{"formula": "amorphous Si3N4 with 4.3 NH2 and 4.3 NH per nm²", "case": "reaction N-H* + Mo(NMe2)4 → N-Mo(NMe2)3* + HNMe2 (Mo(NMe2)4 = tetrakis(dimethylamido)molybdenum) at a full inhibitor layer of acetic acid (bound by AcOH + NH2* → C2H3O2* + NH3; 4.3 per nm²), 1.16 nm² cell, gas at 10 Pa", "xc": "transition-state theory on HSE06-D3(BJ)//r²SCAN+rVV10", "remark": "not checked against measurements; its edge-sharing tetrahedra may be unusually reactive; its electronic state is in doubt; one patch of a glass that a learned potential made; the slab has a lower form; with estimated vibrations", "log10 of the reverse rate constant in s⁻¹ (250 °C)": 8.8}
{"formula": "a-HfO2 slab with 6.7 surface OH per nm²", "case": "reaction Hf(NEtMe)4 → HfC12H32N4(H)* (in which the surface's O-H bond parts, with what it took from the surface in brackets; Hf(NEtMe)4 = tetrakis(ethylmethylamido)hafnium) at a full inhibitor layer of bis(dimethylamino)dimethylsilane (bound by SiMe2(NMe2)2 + H* → SiC4H12N* + C2H7N; 1.7 per nm²), 1.19 nm² slab cell, gas phase at 10 Pa", "xc": "transition-state theory on rev-vdW-DF2//r²SCAN+rVV10", "remark": "not checked against measurements; a product has no bond to the surface, and might desorb; one patch of a glass that a learned potential made; with estimated vibrations", "log10 of the reverse rate constant in s⁻¹ (250 °C)": 12.5}
{"formula": "clean W(110) surface", "case": "reaction Hf(MeCp)2Me(OMe) → C14H19HfO* + H* (by C-H scission; Hf(MeCp)2Me(OMe) = methoxo(methyl)bis(methylcyclopentadienyl)hafnium) at a full inhibitor layer of butanal (bound by butanal → C4H7O* + ½ H2; 4.0 per nm²), 1.48 nm² slab cell, gas phase at 10 Pa", "xc": "transition-state theory on optB88-vdW//r²SCAN+rVV10", "remark": "not checked against measurements; a product has no bond to the surface, and might desorb; with estimated vibrations", "log10 of the reverse rate constant in s⁻¹ (250 °C)": 4.7}
{"formula": "clean Ru(0001) surface", "case": "reaction RuO4 → RuO3* + O* at a full inhibitor layer of methanethiol (bound by MeSH → CH3S* + ½ H2; 6.3 per nm²), less one molecule per cell,, 1.57 nm² slab cell, gas phase at 10 Pa", "xc": "transition-state theory on r²SCAN+rVV10", "remark": "not checked against measurements; from a constrained structure, not a true saddle; the inhibitors move aside, over an unknown barrier; with estimated vibrations", "log10 of the reverse rate constant in s⁻¹ (250 °C)": 1.9, "log10 of the reaction probability per collision (250 °C)": 0.0}
{"formula": "bare C54-phase TiSi2(001)", "case": "reaction MoCl5 → MoCl4* + Cl* at a full inhibitor layer of butanal (bound by butanal → C4H7O* + H*; 3.8 per nm²), less one molecule per cell,, 1.57 nm² slab cell, gas phase at 10 Pa", "xc": "transition-state theory on optB88-vdW//r²SCAN+rVV10", "remark": "not checked against measurements; an unconfirmed saddle; other bonds change too; the inhibitors move aside, over an unknown barrier; the slab has a lower form; with estimated vibrations", "log10 of the reverse rate constant in s⁻¹ (400 °C)": 6.7, "log10 of the reaction probability per collision (400 °C)": 0.0}
{"formula": "clean Cu(111) surface", "case": "reaction Hf(NEtMe)4 → C12H31HfN4* + H* (by C-H scission; Hf(NEtMe)4 = tetrakis(ethylmethylamido)hafnium) at a full inhibitor layer of 3-hexyne (bound by hexyne → C6H9* + ½ H2; 2.7 per nm²), 1.48 nm² slab cell, gas phase at 10 Pa", "xc": "transition-state theory on optB88-vdW//r²SCAN+rVV10", "remark": "not checked against measurements; a product has no bond to the surface, and might desorb; an unconfirmed saddle; the inhibitors move aside, over an unknown barrier; with estimated vibrations", "log10 of the reverse rate constant in s⁻¹ (250 °C)": 11.0}
{"formula": "clean (100)-oriented TiN surface", "case": "reaction RuCp2 → C10H9Ru* + H* (by C-H scission, on the surface's metal atoms; RuCp2 = bis(cyclopentadienyl)ruthenium) at a full inhibitor layer of acetic acid (bound by AcOH → C2H3O2* + ½ H2; 5.6 per nm²), less one molecule per cell,, 1.78 nm² slab cell, gas phase at 10 Pa", "xc": "transition-state theory on r²SCAN+rVV10", "remark": "not checked against measurements; from a constrained structure, not a true saddle; other bonds change too; with estimated vibrations", "log10 of the reverse rate constant in s⁻¹ (250 °C)": 12.5}
{"formula": "clean Mo(110) surface", "case": "reaction Ru(C6H6)(chd) → C12H13Ru* + H* (by C-H scission; Ru(C6H6)(chd) = (benzene)(1,3-cyclohexadiene)ruthenium), 1.12 nm² slab cell, gas phase at 10 Pa", "xc": "transition-state theory on rev-vdW-DF2//r²SCAN+rVV10", "remark": "this method missed its lab check on sticking probabilities", "log10 of the reverse rate constant in s⁻¹ (250 °C)": -1.3, "log10 of the reaction probability per collision (250 °C)": 0.0}
{"formula": "a-Al2O3 slab with 7.2 surface OH per nm²", "case": "reaction O-H* + Hf(MeCp)2Me2 → O-Hf(MeCp)2Me* + CH4 (Hf(MeCp)2Me2 = dimethylbis(methylcyclopentadienyl)hafnium), 2.22 nm² slab cell, gas phase at 10 Pa", "xc": "transition-state theory on ωB97M-V//r²SCAN+rVV10", "remark": "r2SCAN+rVV10 missed its lab check on sticking probabilities; one patch of a glass that a learned potential made; the slab has a lower form", "log10 of the reverse rate constant in s⁻¹ (250 °C)": -9.9, "log10 of the reaction probability per collision (250 °C)": -0.7}
{"formula": "a-SiO2 slab with 4.1 surface OH per nm²", "case": "reaction [C4H9O3P]H* + Hf(MeCp)2Me(OMe) → [C4H9O3P]Hf(MeCp)2(OMe)* + CH4 (Hf(MeCp)2Me(OMe) = methoxo(methyl)bis(methylcyclopentadienyl)hafnium) at a full inhibitor layer of butylphosphonic acid (bound by BuPO3H2 + OH* → PC4H10O3* + H2O; 3.4 per nm²), 1.45 nm² slab cell, gas phase at 10 Pa", "xc": "transition-state theory on optB88-vdW//r²SCAN+rVV10", "remark": "not checked against measurements; a spectator ligand has slipped on or left its metal; from a constrained structure, not a true saddle; one patch of a glass that a learned potential made; the slab has a lower form; the top may be a constrained point on the way into the layer; with estimated vibrations", "log10 of the reverse rate constant in s⁻¹ (250 °C)": -13.8}
{"formula": "4H-SiC(0001) surface with one OH group bonded to each topmost Si", "case": "reaction O-H* + MoOCl4 → O-MoOCl3* + HCl, 0.98 nm² slab cell, gas phase at 10 Pa", "xc": "transition-state theory on HSE06-D3(BJ)//r²SCAN+rVV10", "remark": "r2SCAN+rVV10 missed its lab check on sticking probabilities; a higher saddle may lie on the way; on the hexagonally stacked one of this polytype's two terraces", "log10 of the reverse rate constant in s⁻¹ (250 °C)": 9.1, "log10 of the reaction probability per collision (250 °C)": -10.5}
{"formula": "Mo native oxide, modeled as a-MoO3 with 4.1 OH/nm²", "case": "reaction O-H* + Ru(chd)(CO)3 → O-Ru(CO)3(chd·H)* (Ru(chd)(CO)3 = tricarbonyl(1,3-cyclohexadiene)ruthenium), 1.46 nm² slab cell, gas phase at 10 Pa", "xc": "transition-state theory on HSE06-D3(BJ)//r²SCAN+rVV10", "remark": "r2SCAN+rVV10 missed its lab check on sticking probabilities; one patch of a glass that a learned potential made; with estimated vibrations", "log10 of the reverse rate constant in s⁻¹ (250 °C)": 3.6}
{"formula": "a-Ta2O5 slab with 4.7 surface OH per nm²", "case": "reaction [C2H5O]* + Hf(NMe2)4 → NMe2* + [C2H5O]Hf(NMe2)3 (Hf(NMe2)4 = tetrakis(dimethylamido)hafnium) at a full inhibitor layer of ethanol (bound by EtOH + OH* → C2H5O* + H2O; 4.7 per nm²), 1.27 nm² slab cell, gas phase at 10 Pa", "xc": "transition-state theory on ωB97M-V//r²SCAN+rVV10", "remark": "not checked against measurements; from a constrained structure, not a true saddle; in the adsorbed product the ligand only bridges to the surface; one patch of a glass that a learned potential made; the products lie above the transition state; the slab has a lower form; with estimated vibrations", "log10 of the reverse rate constant in s⁻¹ (250 °C)": 3.5}